Calculated properties

With r2SCAN+rVV10, we obtain for the reaction SiHCl3(g) → SiHCl2* + Cl* (dissociative adsorption; the two halves go to the two atoms of one dimer) at whichever two nearby dimer atoms give the lowest path (bare Si and bare Si) on clean strained Si(001)-(2×1), ε∥ = −1.5% (slab model with a 2.29 nm² lateral cell) a length of the new Si-Si bond in the product of 2.33 Å and a length of the new Cl-Si bond in the product of 2.08 Å.